Computed values

ordered Hf0.5Zr0.5O2 (space group Pc, monoclinic), tungsten–gallium complex (W_Hf–Ga_Hf), polar orthorhombic phase, Hf and Zr in alternate (001) planes, charge -1, spin 1, about C1 symmetry, nucleus: O with 1 W at 1.99 Å and 2 Zr at 2.03 to 2.14 Å, 1.99 Å from the atom with the most spin
functional: PBEsol on HSE06 geometries
isotropic ¹⁷O hyperfine coupling a: 2.04 MHz
axial ¹⁷O hyperfine coupling b (A∥ = a + 2b): 2.40 MHz
quadrupole coupling eQVzz/h of ¹⁷O: -2.32 MHz
net spin on the atom (in its Voronoi cell): 0.072 electrons

hafnium(IV) oxide (space group Pca21, orthorhombic), scandium–fluorine complex (Sc_Hf–F_O), charge +1, spin 1/2, on the O site with 3 Hf at a mean 2.10 Å, about C1 symmetry, nucleus: O with 3 Hf at 2.06 to 2.14 Å, 2.67 Å from the atom with the most spin
functional: HSE06
remark: a lower, rearranged state exists; the electron may be partly the host's own
isotropic ¹⁷O hyperfine coupling a: -5.58 MHz
axial ¹⁷O hyperfine coupling b (A∥ = a + 2b): -6.95 MHz
quadrupole coupling eQVzz/h of ¹⁷O: 1.06 MHz
field-gradient asymmetry η: 0.69
net spin on the atom (in its Voronoi cell): 0.038 electrons
net s spin on the atom (in its PAW sphere): 0.001 electrons

α-aluminum(III) oxide, germanium–chlorine complex (Ge_Al–Cl_O), charge -1, spin 1/2, about C1 symmetry, nucleus: O with 3 Al at 1.78 to 1.88 Å, 2.87 Å from the atom with the most spin
functional: PBEsol on HSE06 geometries
isotropic ¹⁷O hyperfine coupling a: -8.49 MHz
axial ¹⁷O hyperfine coupling b (A∥ = a + 2b): -2.75 MHz
quadrupole coupling eQVzz/h of ¹⁷O: 3.37 MHz
net spin on the atom (in its Voronoi cell): 0.029 electrons

rutile titanium(IV) oxide (space group P42/mnm, tetragonal), substitutional cobalt on the titanium site (Co_Ti), charge -1, spin 2, about D2h symmetry, nucleus: O with 2 Ti at 1.93 to 1.94 Å and 1 Co at 1.97 Å, 1.97 Å from the atom with the most spin, mean of 2 alike
functional: DD-PBE0 on HSE06 geometries
remark: the ground state is unsure
isotropic ¹⁷O hyperfine coupling a: -15.8 MHz
axial ¹⁷O hyperfine coupling b (A∥ = a + 2b): -2.37 MHz
quadrupole coupling eQVzz/h of ¹⁷O: -2.52 MHz
net spin on the atom (in its Voronoi cell): 0.131 electrons

β-gallium sesquioxide, lithium–iron complex (Li_Ga–Fe_Ga), charge -2, spin 5/2, on the Ga site with 6 O at a mean 2.00 Å and the Ga site with 6 O at a mean 2.00 Å, about C1 symmetry, nucleus: O with 3 Ga at 1.85 to 2.11 Å and 1 Fe at 2.08 Å, 2.08 Å from the atom with the most spin
functional: r2SCAN on HSE06 geometries
remark: in a test radical the isotropic part was over 25% off the all-electron value
isotropic ¹⁷O hyperfine coupling a: -11.3 MHz
axial ¹⁷O hyperfine coupling b (A∥ = a + 2b): -3.08 MHz

quartz (silicon(IV) oxide) (space group P3221, trigonal), copper–gallium complex (Cu_i–Ga_Si), charge +1, spin 1/2, about C1 symmetry, nucleus: O with 2 Si at 1.63 to 1.64 Å, 2.67 Å from the atom with the most spin
functional: DD-PBE0 on HSE06 geometries
isotropic ¹⁷O hyperfine coupling a: -7.91 MHz
axial ¹⁷O hyperfine coupling b (A∥ = a + 2b): -1.77 MHz
quadrupole coupling eQVzz/h of ¹⁷O: -5.09 MHz
net spin on the atom (in its Voronoi cell): 0.008 electrons

wurtzite zinc oxide (space group P63mc), Tc-for-Zn substitution, charge +2, spin 1/2, about Cs symmetry, nucleus: O with 1 Tc at 1.84 Å and 3 Zn at 2.08 to 2.19 Å, 1.84 Å from the atom with the most spin
functional: r2SCAN on HSE06 geometries
remark: the ground state is unsure; in a test radical the isotropic part was over 25% off the all-electron value
isotropic ¹⁷O hyperfine coupling a: -12.6 MHz
axial ¹⁷O hyperfine coupling b (A∥ = a + 2b): -14.8 MHz

baddeleyite (zirconium(IV) oxide), substitutional rhodium on the zirconium site (Rh_Zr), charge +2, spin 3/2, about C1 symmetry, nucleus: O with 4 Zr at 2.16 to 2.32 Å, 4.81 Å from the atom with the most spin
functional: PBEsol on HSE06 geometries
remark: a lower, rearranged state exists
isotropic ¹⁷O hyperfine coupling a: -1.30 MHz
axial ¹⁷O hyperfine coupling b (A∥ = a + 2b): -1.64 MHz
quadrupole coupling eQVzz/h of ¹⁷O: -0.76 MHz
net spin on the atom (in its Voronoi cell): 0.029 electrons

rutile GeO2 (space group P42/mnm), Ir on Ge's site, charge +1, spin 1, about D2h symmetry, nucleus: O with 2 Ge at 1.91 Å and 1 Ir at 1.92 Å, 1.92 Å from the atom with the most spin, mean of 2 alike
functional: r2SCAN on HSE06 geometries
remark: in a test radical the isotropic part was over 25% off the all-electron value
isotropic ¹⁷O hyperfine coupling a: -7.61 MHz
axial ¹⁷O hyperfine coupling b (A∥ = a + 2b): -8.00 MHz

cubic yttrium sesquioxide (space group Ia-3, cubic), substitutional cobalt on the yttrium site (Co_Y), charge +2, spin 3, on the Y site with 6 O at a mean 2.28 Å, about C1 symmetry, nucleus: O with 1 Co at 1.85 Å and 3 Y at 2.47 to 2.59 Å, 1.85 Å from the atom with the most spin
functional: HSE06
remark: a lower, rearranged state exists
isotropic ¹⁷O hyperfine coupling a: -12.4 MHz
axial ¹⁷O hyperfine coupling b (A∥ = a + 2b): -2.10 MHz
quadrupole coupling eQVzz/h of ¹⁷O: -3.25 MHz
field-gradient asymmetry η: 0.58
net spin on the atom (in its Voronoi cell): 0.425 electrons
net s spin on the atom (in its PAW sphere): 0.012 electrons

hafnon (hafnium(IV) silicate), yttrium–phosphorus complex (Y_Hf–P_Si), charge -1, spin 1/2, about C1 symmetry, nucleus: O with 1 P at 1.61 Å and 2 Hf at 2.19 to 2.30 Å, 1.61 Å from the atom with the most spin
functional: PBEsol on HSE06 geometries
remark: this charge is never the stable one
isotropic ¹⁷O hyperfine coupling a: -30.3 MHz
axial ¹⁷O hyperfine coupling b (A∥ = a + 2b): -5.38 MHz
quadrupole coupling eQVzz/h of ¹⁷O: -5.39 MHz
net spin on the atom (in its Voronoi cell): 0.038 electrons

MgO (space group Fm-3m), Nb on Mg's site, charge +2, spin 1/2, about D4h symmetry, nucleus: O with 1 Nb at 2.00 Å and 5 Mg at 2.18 to 2.27 Å, 2.0 Å from the atom with the most spin, mean of 2 alike
functional: DD-PBE0 on HSE06 geometries
isotropic ¹⁷O hyperfine coupling a: 2.31 MHz
axial ¹⁷O hyperfine coupling b (A∥ = a + 2b): -0.83 MHz
quadrupole coupling eQVzz/h of ¹⁷O: 0.46 MHz
net spin on the atom (in its Voronoi cell): -0.004 electrons

hexagonal La2O3 (space group P-3m1), Sr on La's site next to interstitial H, charge -1, spin 1/2, about Cs symmetry, nucleus: O with 3 La at 2.32 to 2.34 Å, 1 H at 2.47 Å and 1 Sr at 2.58 Å, 2.47 Å from the atom with the most spin
functional: HSE06
remark: this charge is never the stable one
isotropic ¹⁷O hyperfine coupling a: -12.2 MHz
axial ¹⁷O hyperfine coupling b (A∥ = a + 2b): -10.1 MHz
quadrupole coupling eQVzz/h of ¹⁷O: -0.73 MHz
field-gradient asymmetry η: 0.51
net spin on the atom (in its Voronoi cell): 0.056 electrons
net s spin on the atom (in its PAW sphere): 0.002 electrons